Calculated properties

crystal  symmetry  functional  enthalpy of mixing ΔH_mix from the C2/m end members TiNi₄Ga and NbNi₄Ga [meV per atom]
TiNbNi₈Ga₂  P1̄, no. 2  DFT-HSE06  0.840